We ran harmonic transition-state theory on rev-vdW-DF2 on Ru(acac)3 → Ru(acac)2 + acac (reactant and products adsorbed on Ru(10-11)) (acac: acetylacetonate) (remark: this method missed its lab check on barriers) and found that its log10 of the site-normalized backward rate constant in s⁻¹ at unit coverages, 300 °C is 1.1 and its log10 of the reactive uptake coefficient per gas-surface collision at T = 300 °C is 0.0.
When the reaction CH3OH* + O* → CH3O* + OH* on Mo(111) is calculated with harmonic transition-state theory on rev-vdW-DF2 (remark: this method missed its lab check on barriers), the log10 of the site-normalized backward rate constant in s⁻¹ at unit coverages, 300 °C is 8.7.
When SiBr3N(CH3)2* → N(CH3)2* + SiBr3* on the Si-terminated (10-11) surface of hexagonal MoSi2 is calculated with harmonic transition-state theory on optB88-vdW//rev-vdW-DF2 (remark: the same calculation in rev-vdW-DF2 missed its lab check on barriers; the surface itself rearranges; a lower path, on which other bonds change too, may exist), the log10 of the site-normalized backward rate constant in s⁻¹ at unit coverages, 300 °C is -3.6.